DFT results

| formula | case | theory | remark | ¹¹⁵In nuclear quadrupole coupling constant (C_Q) [MHz] |
|---|---|---|---|---|
| InGaZnO<sub>4</sub> (amorphous, quench rate = 3 K/ps) | In atom (bonded to 6 O at 2.07 to 2.30 Å), quenched structure 7, no defects | r2SCAN with semicore states | such values missed their lab check, which had only other elements; a learned potential made the glass | -164 |